Simulation summary

| compound | system | method | remark | Zr 3d core-level binding-energy shift relative to the mean line inside the defect-free orthorhombic Hf₀.₅Zr₀.₅O₂ [eV] |
|---|---|---|---|---|
| orthorhombic Hf0.5Zr0.5O2(100) on amorphous SiO2 | Zr atom (bonded to 6 O at 1.99 to 2.26 Å; 2.1 Å from the defect's centre; 4.1 Å into the orthorhombic Hf0.5Zr0.5O2 from the interface) at an O vacancy (charge 0; 5.9 Å into the orthorhombic Hf0.5Zr0.5O2 from the interface) in a stack | r²SCAN ΔSCF on HSE06 geometries | atoms' shifts narrowly missed their lab check; one small model of the interface; the alloy is an ordered stand-in | -0.83 |